Simulation summary

[PBE+D3(BJ)] monoclinic Sn3S5Se (Cm), atomically thin sheet, 2-layer: ⟨dNN⟩ = 2.595 Å, vertical height h between the lowest and highest atoms = 9.015 Å, average interlayer spacing = 5.870 Å
[PBE] hexagonal tantalum phosphide TaP (P-6m2), (11-20) slab, 6.6 Å slab: ⟨dNN⟩ = 2.481 Å, slab thickness d between the centres of the outermost atoms = 5.374 Å, minimum atomic pair distance r_min = 2.454 Å
[PBE+D3(BJ)] NbSeSBr2 (P-1), sheet, 2 layers: ⟨dNN⟩ = 2.457 Å, vertical height h between the lowest and highest atoms = 10.99 Å, average interlayer spacing = 6.607 Å
[rev-vdW-DF2] α-SnSe (Pnma), sheet, 2 layers: ⟨dNN⟩ = 2.746 Å, vertical height h between the lowest and highest atoms = 8.743 Å, average interlayer spacing = 5.816 Å
[PBE] rhombohedral intermetallic InPb (R-3m), (11-20) slab, 7.0 Å slab: ⟨dNN⟩ = 3.281 Å, slab thickness d between the centres of the outermost atoms = 4.763 Å, minimum atomic pair distance r_min = 3.258 Å
[PBE] TiVO4 (I-4m2), (100) surface, 7.5 Å film: ⟨dNN⟩ = 1.836 Å, slab thickness d between the centres of the outermost atoms = 6.115 Å, minimum atomic pair distance r_min = 1.739 Å
[LDA] tantalum titanium silicide TaTiSi2, (100)-cut slab, film thickness ~10 Å, plane indexed on the ordered lattice, W replacing the outermost Ti atoms: ⟨dNN⟩ = 2.507 Å, vertical height h between the lowest and highest atoms = 8.921 Å, nearest-neighbour separation between a substitutional atom and the host film = 2.418 Å
[PBE] MoRuN2 (P63/mmc), (11-20) surface, 4.3 Å film: ⟨dNN⟩ = 2.035 Å, slab thickness d between the centres of the outermost atoms = 2.766 Å, minimum atomic pair distance r_min = 2.018 Å